DFT results

## (101)-oriented alpha-cristobalite SiO2 with 4.9 Q3 Si-OH surface sites per nm², band of the Si-O stretch of O bonded to Ru and Si (one mode per cell) at the reacting site after the step O-H* + Ru(EtCp)(dmpd) → O-Ru(EtCp)* + Hdmpd (dmpd = 2,4-dimethylpentadienyl), in-plane cell area of 1.6 nm²
r2SCAN+rVV10 results
remark: the product may have lower forms
weight of the assigned motion in the band: 76 %